am-InGaZnO4, Zn atom (bonded to 4 O; 2.90 Å from the defect) at interstitial H (charge -1; as a hydroxyl; nearest metals Zn at 2.4 Å, Ga at 2.5 Å, Ga at 2.7 Å, Zn at 2.9 Å and Zn at 2.9 Å) by HSE06 on r²SCAN geometries (remark: such values missed their lab check; a learned potential made the glass; it may ionize in a larger cell; metals trap two of the electrons, and in HSE06 such forms are almost never as stable as charge +1) → ⁶⁷Zn quadrupole coupling constant (C_Q) 27.0 MHz